Simulation summary

formula & space group & case & method & result \\
\hline
Ti5TaAl6 & Cmmm & - & r2SCAN+SOC & mean density of states in a window of roughly ±0.4 eV centred on EF 0.708 states/eV per atom \\
NbMnFeAl & F-43m & Ta substituting for Nb, 1 in 8 & DFT-PBEsol & mean density of states in a window of roughly ±0.4 eV centred on EF 0.926 states/eV per atom; electron spin polarization in an energy window around EF -53.26 %; total spin magnetic moment of the cell 7.699 μ_B; maximum local spin moment 0.719 μ_B \\
Rh2ZnGe & Fm-3m & Ge_Zn[0], supercell size: 32 atoms & DFT-PBEsol & mean density of states in a window of roughly ±0.4 eV centred on EF 0.554 states/eV per atom \\
TaSi2 & P3112 & W substituting for Ta, 1 in 9 & DFT (r2SCAN) & mean density of states in a window of roughly ±0.4 eV centred on EF 0.278 states/eV per atom \\
La2Ru2Ga & C2/c & - & TM & mean density of states in a window of roughly ±0.4 eV centred on EF 0.715 states/eV per atom \\
Sr3Cu4As4 & P-3m1 & neutral As vacancy (3-fold site), 33-atom cell & DFT (r2SCAN) & mean density of states in a window of roughly ±0.4 eV centred on EF 0.368 states/eV per atom \\
Mn2FeGa & Fm-3m & - & mBEEF & mean density of states in a window of roughly ±0.4 eV centred on EF 0.660 states/eV per atom; electron spin polarization in an energy window around EF 24.82 %; maximum local spin moment 3.193 μ_B \\
MoNi2Si3 & R3m & - & HSE12 & mean density of states in a window of roughly ±0.4 eV centred on EF 0.286 states/eV per atom \\
Ba2Ag4BiAs3 & P-4m2 & Ag_i[0], supercell size: 30 atoms & DFT-PBEsol & mean density of states in a window of roughly ±0.4 eV centred on EF 0.228 states/eV per atom \\
ordered Y4BiTe0.5S2.5 & Immm & - & WC & mean density of states in a window of roughly ±0.4 eV centred on EF 0.418 states/eV per atom \\
Hf2Zr5C7 & R-3m & V_C[0] (site 3 of 4), supercell size: 42 atoms & hybrid DFT (HSE06) & mean density of states in a window of roughly ±0.4 eV centred on EF 0.108 states/eV per atom \\
Sr6AgCu & P-31c & Cd_Ag, 1/4 substitution & SOGGA & mean density of states in a window of roughly ±0.4 eV centred on EF 0.983 states/eV per atom \\